[r2SCAN meta-GGA] LaYAu2 [P4/mmm]: mean Bader basin volume V_Bader of La = 23.0 Å³, mean Bader basin volume V_Bader of Y = 15.3 Å³, mean Bader basin volume V_Bader of Au = 30.4 Å³
[r2SCAN meta-GGA] V3Cr3Ga2 [Pmm2]: mean Bader basin volume V_Bader of V = 11.9 Å³, mean Bader basin volume V_Bader of Cr = 13.0 Å³, mean Bader basin volume V_Bader of Ga = 16.6 Å³
[r²SCAN+rVV10] C10H21NO7Zn [P-1]: mean Bader basin volume V_Bader of N = 8.5 Å³, mean Bader basin volume V_Bader of H = 5.5 Å³, mean Bader basin volume V_Bader of Zn = 9.8 Å³, mean Bader basin volume V_Bader of C = 7.5 Å³, mean Bader basin volume V_Bader of O = 15.4 Å³
[r2SCAN meta-GGA] Y3Ir3In2Sn [Amm2]: mean Bader basin volume V_Bader of Y = 15.0 Å³, mean Bader basin volume V_Bader of Ir = 27.8 Å³, mean Bader basin volume V_Bader of In = 20.6 Å³, mean Bader basin volume V_Bader of Sn = 21.2 Å³